* trigonal ordered SnCd0.25Hg0.75S2 in No. 164: DFT (r2SCAN) (remark: doubtful: the cell and its end members may not have kept one structure) energy of mixing from SnHgS2 and SnCdS2 in the P-3m1 structure 62.98 meV/atom